PBEsol run on wurtzite GaN with In on 41.7% of the cation sites, stress-free, one quasi-random Ga28In20N48 cell (remark: not checked against measurements) finished: electromechanical coupling coefficient k_t² = 2.5 %